Q: What does HISS give for Ge on Si's site near the interface of amorphous SiO2 on amorphous InGaZnO4 (model 2) (2.5 Å into the amorphous SiO2 from interface 1) (remark: one site in one model; shallow levels aren't counted)?
A: The stable charge state across the a-InGaZnO4 band gap is 0.00 e.

Q: What does HSE06 give for an O vacancy with added F near the interface of amorphous Al2O3 on amorphous InGaZnO4 (2.5 Å into the amorphous InGaZnO4 from interface 2) (remark: one site in one model; shallow levels aren't counted)?
A: The stable charge state across the a-InGaZnO4 band gap is 1 e.

Q: What does HSE06 give for Si substituting for Ga, with H added, near the a-HfO2/a-InGaZnO4 interface (a-InGaZnO4 side of interface 1, d = 2.8 Å) (remark: one site in one model; shallow levels aren't counted; includes a wider rearrangement of the stack)?
A: The stable charge state across the a-InGaZnO4 band gap is 2 e.